Simulation summary

With optB88-vdW//rev-vdW-DF2, we obtain for *C2H2 + *O → *CHC + *OH on W(110) (remark: not checked against measurements) a reaction energy for separately adsorbed reactants and products of 1.29 eV.
Calculations on the reaction CH3C(C)CH2* → CH3C(C)CH* + H* on Mo(110) with rev-vdW-DF2 (remark: not checked against measurements) yield a reaction energy for separately adsorbed reactants and products of -0.52 eV.
With optB88-vdW//rev-vdW-DF2, we obtain for the reaction AlH(N(CH3)2)* → Al(N(CH3)2)* + H* on Al-terminated Al3Ta(110) (remark: this method puts whole depositions too far uphill) a reaction energy for separately adsorbed reactants and products of 0.78 eV.
Calculations on the reaction [CHO2]* + MoCl5 → Cl* + [CHO2]MoCl4 at a full inhibitor layer of HCOOH (bound by HCOOH + OH* → CHO2* + H2O; 4.1 per nm²), less one molecule per cell, on amorphous SiO2 with 4.1 OH per nm² (1.45 nm² cell) with r2SCAN+rVV10 (remark: not checked against measurements; one patch of a glass that a learned potential made; the slab has a lower form) yield a ΔEr for forming the adsorbed products from the non-interacting reactants of -0.49 eV.
With rev-vdW-DF2, we obtain for the surface reaction SiCl2OC(CH3)(CHC(CH3)(O))(ads) → SiClOC(CH3)(CHC(CH3)(O))(ads) + Cl(ads) on CsCl-type RuSi(110) with Ru/Si termination (remark: not checked against measurements) a reaction energy for separately adsorbed reactants and products of 0.48 eV.
With optB88-vdW//rev-vdW-DF2, we obtain for the surface reaction Al(CH3)3* + TiI4* → Al(CH3)3I* + TiI3* on the Al-terminated γ-TiAl(110) surface (remark: this method puts whole depositions too far uphill; an adsorbed state has a lower form, perhaps behind a barrier) a reaction energy for separately adsorbed reactants and products of -1.12 eV.
Calculations on the SiHCH2CHCH2* → SiCH2CHCH2* + H* step on the Si-terminated IrSi(011) slab (axes b < a < c) with optB88-vdW//rev-vdW-DF2 (remark: not checked against measurements) yield a reaction energy for separately adsorbed reactants and products of -0.07 eV.
Calculations on the reaction CH3NH* → CH2NH* + H* on Si-terminated ZrSi2(021) (axes c < a < b) with RPBE//rev-vdW-DF2 (remark: not checked against measurements) yield a reaction energy for separately adsorbed reactants and products of 0.65 eV.
Calculations on CH3C(C)CC(CH)CH3* → CH3C(C)CCCH3* + CH* on Ru(10-11) with RPBE//rev-vdW-DF2 (remark: not checked against measurements) yield a reaction energy for separately adsorbed reactants and products of -0.77 eV.
Calculations on the reaction O-H* + WF6 → O-WF5* + HF at a full inhibitor layer of aniline (bound by aniline + OH* → C6H6N* + H2O; 4.5 per nm²) on non-crystalline Al2O3 with 7.2 surface OH groups per square nanometer (simulation cell cross-section 1.11 nm²) with rev-vdW-DF2//r2SCAN+rVV10 (remark: not checked against measurements; one patch of a glass that a learned potential made; the slab has a lower form) yield a reaction energy including product desorption, relative to the separated reactants of 1.07 eV.
With rev-vdW-DF2//r2SCAN+rVV10, we obtain for the etch step (*Si)SiH3 + *Ge-H → *Si + *Ge + SiH4(g) (SiH4 leaving, with a neighbour's H; once the site has reacted with 2 H2) on H-covered Si0.5Ge0.5(100) surface (2×1, 1 H on each dimer atom) (Si center with initial d(Si–H) = 1.48, 1.48, 1.49 Å and d(Si–Si) = 2.35 Å, breaking the 2.35 Å bond, cell area 1.22 nm²) (remark: not checked against measurements; may include the relief of strain in an etched pit; one random arrangement of the alloy) a reaction energy (to the adsorbed products, before desorption) of 0.84 eV.
With optB88-vdW//rev-vdW-DF2, we obtain for CH3CHNCH3* → CH3CNCH3* + H* on the Al-terminated θ-CuAl2(001) surface (remark: not checked against measurements) a reaction energy for separately adsorbed reactants and products of 0.71 eV.
With RPBE//rev-vdW-DF2, we obtain for CH3C(CH)CH3* dissociation to CH3C(CH)CH2* + H* over the hexagonal MoSi2(10-11) surface with Si termination (remark: not checked against measurements) a reaction energy for separately adsorbed reactants and products of -0.18 eV.
Calculations on the reaction CH3CC* + O* → CH2CC* + OH* on Cu(111) with optB88-vdW//rev-vdW-DF2 (remark: not checked against measurements) yield a reaction energy for separately adsorbed reactants and products of 0.18 eV.
With optB88-vdW//r2SCAN+rVV10, we obtain for the reaction O-H* + Ru(tmm)(CO)3 → O-Ru(CO)3(tmm·H)* (Ru(tmm)(CO)3 = tricarbonyl(trimethylenemethane)ruthenium) at a full inhibitor layer of butylphosphonic acid (bound by BuPO3H2 + OH* → PC4H10O3* + H2O; 3.3 per nm²), less one molecule per cell, on non-crystalline HfO2 with 6.7 surface OH groups per square nanometer (simulation cell cross-section 1.19 nm²) (remark: not checked against measurements; a product has no bond to the surface, and might desorb; one patch of a glass that a learned potential made) a ΔEr for forming the adsorbed products from the non-interacting reactants of -0.76 eV.
Calculations on the reaction RuO4 → RuO3* + O* at a full inhibitor layer of N,N-dimethylaniline (bound by PhNMe2 → C8H10N* + ½ H2; 2.2 per nm²), less one molecule per cell, on clean TiN (100) facet (simulation cell cross-section 1.78 nm²) with optB88-vdW//r2SCAN+rVV10 (remark: not checked against measurements; its electronic state is in doubt; other bonds change too) yield a ΔEr for forming the adsorbed products from the non-interacting reactants of -8.20 eV.